{"compound": "LaCdPSe", "space_group": "P3m1, no. 156", "method": "r2SCAN meta-GGA", "r2SCAN high-frequency relative permittivity": 8.53}
{"compound": "TlInCl₂", "space_group": "Fm3̄m, no. 225", "method": "r2SCAN+rVV10", "total magnetic moment per atom [μB per atom]": 0.00}
{"compound": "SrSn₄As₅", "space_group": "I4/m, no. 87", "method": "r2SCAN meta-GGA", "formation energy per atom [eV per atom]": -0.25}
{"compound": "NaTi6Ta4V3NS25", "space_group": "P3", "system": "(0001) surface", "method": "r2SCAN meta-GGA", "specific surface energy [J/m2]": 0.06}
{"compound": "Ba₁₆TiOsW₆O₄₀", "space_group": "Cm, no. 8", "method": "r2SCAN meta-GGA", "total magnetic moment per atom [μB per atom]": 0.00}
{"compound": "KNa₅(C₂O₄)₃(1̄31) surface", "space_group": "P1̄, no. 2", "system": "terminated at a different atomic plane", "method": "r2SCAN+rVV10", "specific surface energy [J/m2]": 0.48}
{"compound": "ScPd₅Sn(001) surface", "space_group": "P4/mmm, no. 123", "method": "r2SCAN meta-GGA", "specific surface energy [J/m2]": 1.42}
{"compound": "Ba₆SrNi₂W₃O₁₈", "space_group": "P3̄m1, no. 164", "method": "r2SCAN meta-GGA", "shear modulus [GPa]": 64, "elastic modulus (E) [GPa]": 163}